Crystal, Space group, System, Functional, Remark, Result
tetragonal rutile SnO₂, -, "Pd substituting for Sn, charge -1, spin 1/2, about C2h symmetry, nucleus: Sn with 6 O at 1.99 to 2.08 Å, 3.72 Å from the atom with the most spin, mean of 2 alike", DFT-HSE06, -, integrated spin magnetization in the atom's Voronoi volume 0.003 electrons; s-orbital spin population in the atom's PAW sphere 0.001 electrons; site-projected net spin of p character (PAW sphere) 0.001 electrons; d-orbital spin population in the atom's PAW sphere 0.002 electrons; f-electron spin density integrated over the atomic PAW sphere 0.001 electrons
α-cristobalite SiO₂(101) with a single-silanol density of 4.9 nm⁻², -, "band of the Si-O stretch of OH bonded to Si (mixed with the bend of OH bonded to Si; the lower in wavenumber of 2 such; one mode per cell) at the reacting site after the step O-H* + MoCl5 → O-MoCl4* + HCl, cell covering 1.6 square nanometres", rev-vdW-DF2, the product may have lower forms, average interatomic distance in the bonds that stretch 1.638 Å
Mo, Im-3m, "C-S pair (interstitial C and S on Mo's site), 108-site supercell", PBEsol on rescaled r2SCAN geometries, "not checked against measurements; the interaction reaches far, so further shells and periodic images may matter; only an order of magnitude, with no vibrational entropy", "log₁₀ K_pair at 100 °C (dilute-limit equilibrium ratio of pair concentration to the product of isolated-solute concentrations, all per host atom) 12.6; log₁₀ K_pair at 400 °C (dilute-limit equilibrium ratio of pair concentration to the product of isolated-solute concentrations, all per host atom) 6.8"
reaction AlH3(N(CH3)3)* → AlH3* + N(CH3)3* on Rh(111) precovered with 1.9 acac per nm², -, "1.57 nm² cell, acac: acetylacetonate", harmonic transition-state theory on rev-vdW-DF2, "this method missed its lab check on clean surfaces' barriers; it may split as it lands; the barrier may be too high, as the path starts above the reactants' lowest state; only an estimate, as no saddle converged; may be too fast, as any rise to the separated fragments isn't counted", "log10(k1/s⁻¹), forward step, T = 200 °C -9.4; log10(k1/s⁻¹), forward step, T = 300 °C -5.5; log10(k1/s⁻¹), forward step, T = 400 °C -2.7"